Calculated properties

Formula & Symmetry & System & Method & Remark & Result \\
\hline
Al3 C6 Zr4 & R3m & - & r²SCAN & - & V/N 12.4 A^3/atom \\
Si(SO4)2 & P-3 & - & r2SCAN+D4 & - & E$_{exfol}$ 11.1 meV/Å²; exfoliation energy excluding the vdW contribution 0.50 meV/Å² \\
4H-SiC, doped with 10^17.75 cm⁻³ Al, grown at 1550 °C with anion share 1 & - & - & HSE06 defect energies in mass action & - & decimal logarithm of the hole number density per cubic centimetre 16.88; supersaturation in energy terms -1.12 eV \\
Sr$_{3}$SiO$_{5}$ (strontium oxyorthosilicate) & P4/ncc & native O interstitial & r²SCAN & - & interstitial oxygen binding energy -0.40 eV; volume change on inserting one O atom 16.1 Å^3; change in total cell magnetisation on addition of one oxygen atom 0.00 μB \\
As4 Sr1 & P4$_{1}$2$_{1}$2 & - & r²SCAN & - & ρ$_{calc}$ 4.28 g cm⁻³; E$_{hull}$ (compound itself excluded from the hull) 82 meV atom⁻¹; cohesion energy 3.16 eV atom⁻¹ \\
Cd2 Cl2 O1 & P$\bar{3}$m1 & (10$\bar{1}$3) facet & r2SCAN+rVV10 & - & E$_{surf}$ 0.29 J/m^2 \\
TiN electrode on a dielectric bilayer of 1.9 nm HfO$_{2}$ and 0.7 nm SiO$_{2}$ with 3 zirconium, 3 nitrogen and 4 molybdenum atoms in the capping, oxygen and contact planes respectively & - & - & our DFT code (r2SCAN) & - & gate-source threshold voltage 0.473 V; channel carrier density n$_{s}$ 3.18 10¹²/cm²; effective work function 4.68 eV \\
Ir1 Ti2 & I4/mmm & (112) facet & GGA-PBE & - & E$_{surf}$ 2.37 J/m^2 \\
C15 SmRu$_{2}$ & - & - & r²SCAN & - & E$_{form}$ -0.21 eV atom⁻¹ \\
B4 Mg1 Os3 & Cmcm & H interstitial & r²SCAN & - & interstitial hydrogen binding energy -0.38 eV; volume change on inserting one H atom 2.2 Å^3; change in total cell magnetisation on addition of one hydrogen atom 0.00 μB \\
cubic GaN crystal with 10^15 magnesium atoms per cubic centimeter, grown at 1000 °C and anion share 1 in a hydrogen ambient of 10^0 bar and subsequently heat-treated at 1000 °C & - & - & VASP (PBEsol with hybrid band edges) & hydrogen from H2 or its compound with the anion, whichever gives it the lower chemical potential & acceptor ionization energy E$_{A}$ 0.127 eV \\
Si: silicon with 2 Si removed, in charge state −1, structure b17c96 & - & - & our DFT code (PBEsol) & - & ΔE vs. initial structure -0.84 eV \\